r²SCAN predicts that a-InGaZnO$_{4}$ with interstitial O (site with a peroxo bridge for q = 0, linking two Ga (1.91, 2.08 Å) on one O to Zn (2.00 Å) and In (2.17 Å) on the other) (remark: a learned potential made the glass; not checked against measurements, and a related check on crystals missed; the RPA puts such levels lower in energy; one site in one model; includes a lasting rearrangement of the glass) has a (0/2−) defect level below the bottom of the conduction band of 0.86 eV.